{"compound": "tBuCOOH adsorbed on amorphous SiO2 with 2.1 OSiMe3 and 2.1 OH per nm²", "system": "coverage 0.69 per nm², reacted: C6H13O2 (with CH3 from the surface, on Si)", "method": "RPBE-D3//r²SCAN+rVV10", "remark": "not checked against measurements; one small patch, and a learned potential made the glass; the surface is metastable, as it has a lower form; other products may be lower", "reactive adsorption energy from the gas (negative if exothermic) [eV]": -0.84}
{"compound": "InCl3 adsorbed on Si(100)-(2×1), with one H on each dimer atom", "system": "coverage 0.85 per nm², reacted: 1 of its Cl on 1 Si, its In on 1 Si, inserted into a surface bond, and in the surface 1 Si-Si bond opened", "method": "rev-vdW-DF2//r²SCAN+rVV10", "remark": "not checked against measurements; counts from the monomer, though the vapour can be largely dimers; other products may be lower", "reactive adsorption energy from the gas (negative if exothermic) [eV]": -0.91}